{"formula": "ordered Sn0.5Ge0.5Te", "sg": "R3m, rhombohedral", "case": "two-dimensional crystal, 1-layer slab", "xc": "r2SCAN", "remark": "doubtful", "electron affinity [eV]": 4.33}